HSE06 hybrid DFT predicts that Ti2O [Cmcm] (remark: doubtful: it includes the strain energy of another functional's geometry) has an energy of formation of -1.85 eV/atom.
HSE06 hybrid DFT predicts that indium gallium aluminum nitride (InGa3AlN5) [R3m] has an energy of formation of -0.54 eV/atom.
rSCAN gives the Hf-Nb-Bi compound Hf2NbBi [P4/mmm] (remark: doubtful: it includes the strain energy of another functional's geometry) an energy of formation of -0.17 eV/atom.
r2SCAN+rVV10+SOC gives Na2SrGeBr6 [R3] an energy of formation of -1.76 eV/atom.
DFT (PBEsol) predicts that LiMgZrAu [F-43m] has an energy of formation of -0.40 eV/atom.
DFT (PBEsol) gives Heusler MgPd2In an energy of formation of -0.67 eV/atom.
r2SCAN+D3(BJ) predicts that cadmium gallium oxide (Cd2Ga2O5) [R3m] has an energy of formation of -1.58 eV/atom.
r2SCAN-L predicts that Mg2PtSn [P63/mmc] has an energy of formation of -0.52 eV/atom.
HSE06 hybrid DFT gives zirconium aluminum boride (Zr4AlB7) [P-6m2] an energy of formation of -0.87 eV/atom.
r2SCAN meta-GGA gives the Ta-W-Mo-Ru compound TaWMoRu [F-43m] an energy of formation of -0.10 eV/atom.
rVV10 predicts that Co8SnGe [C2/m] (remark: doubtful: it includes the strain energy of another functional's geometry) has an energy of formation of 0.19 eV/atom.
DFT (PBEsol) predicts that tantalum tungsten molybdenum phosphide (TaW2MoP4) [P3m1] has an energy of formation of -0.69 eV/atom.
DFT (PBEsol) gives CuInSn [P42/mmc] an energy of formation of -0.03 eV/atom.
rVV10 predicts that ZrTi2S3Se3 [P3m1] has an energy of formation of -1.33 eV/atom.
SevenNet-0 (machine-learned potential) predicts that InGa3PAs3 [Amm2] has an energy of formation of -0.30 eV/atom.
HSE06 hybrid DFT predicts that strontium calcium mercury germanide (Sr3CaHg2Ge2) [P-4m2] has an energy of formation of -0.58 eV/atom.
PET-OMat-S+D3(BJ) (machine-learned potential) predicts that Cd4Zn2STe5 [P3m1] has an energy of formation of -0.36 eV/atom.
DFT (PBEsol) predicts that the Ba-Rh-Al compound BaRhAl2 [R-3m] has an energy of formation of -0.53 eV/atom.
DFT-LDA predicts that the Hf-Au-In compound HfAuIn [Cmcm] (remark: doubtful: it includes the strain energy of another functional's geometry) has an energy of formation of -0.35 eV/atom.
DFT-LDA predicts that Hf2ZrS2Se2Te2 [C2/m] (remark: doubtful: it includes the strain energy of another functional's geometry) has an energy of formation of -1.27 eV/atom.
r2SCAN meta-GGA gives La2MgO2 [I4/mmm] an energy of formation of -2.43 eV/atom.
BEEF-vdW predicts that lanthanum osmium germanide (LaOsGe3) [I4mm] has an energy of formation of -0.48 eV/atom.
DFT (PBEsol) gives lanthanum indium silicide (La2InSi2) [Immm] an energy of formation of -0.67 eV/atom.
MS-PBEl predicts that Al3AsSb2 [P3m1] has an energy of formation of -0.28 eV/atom.
MACE-MPA-0 (machine-learned potential) gives CoPd5GeSi2 [Amm2] an energy of formation of -0.55 eV/atom.
r2SCAN meta-GGA gives Ga2Al2AsP3 [P3m1] an energy of formation of -0.61 eV/atom.
r2SCAN meta-GGA predicts that SrMgNH [R3m] has an energy of formation of -0.62 eV/atom.
rev-vdW-DF2 gives In2TeSe [R3m] an energy of formation of -0.38 eV/atom.
HSE06 hybrid DFT gives La2Y4SnSiC2 [I4/mmm] an energy of formation of -0.58 eV/atom.
PBEsol+D3(BJ)+SOC predicts that Sr2Al3Sn [R-3m] (remark: doubtful: it includes the strain energy of another functional's geometry) has an energy of formation of -0.40 eV/atom.
MACE-MPA-0 (machine-learned potential) gives the Zr-Au-Cu compound Zr4AuCu [Cmmm] an energy of formation of -0.27 eV/atom.
HSE06 hybrid DFT predicts that Ra4SbP3H4 [R3m] (remark: doubtful: it includes the strain energy of another functional's geometry) has an energy of formation of -0.69 eV/atom.